Crystal; System; Functional; Remark; Isotropic hf interaction constant a of ⁶⁹Ga [MHz]; b(⁶⁹Ga) (axial hf term, A∥ = a + 2b) [MHz]
hexagonal GaN; vacancy–Mn complex (VGa–MnGa), charge -2, spin 3/2, about Cs symmetry, nucleus: Ga with 4 N at 1.92 to 1.96 Å, 3.17 Å from the atom with the most spin, mean of 2 alike; HSE06 hybrid DFT; "may be spin-contaminated; the isotropic part lacks core polarization"; 48.7; 2.23